Simulation summary

Rb2PF6Cl in C2/m, no. 12
functional: r2SCAN shifted to the HSE06 gap
index of refraction at 589 nm for light polarized perpendicular to the ab-plane: 1.44
RI at 589 nm (along b): 1.46
a-axis refractive index at 589 nm: 1.46